Within LDA, TeSeO6 [C2] (remark: doubtful: it includes the strain energy of another functional's geometry) is found to have an energy of mixing ΔE_mix (reference states: TeO3 and SeO3, both in space group C2/m) of 13.71 meV atom⁻¹.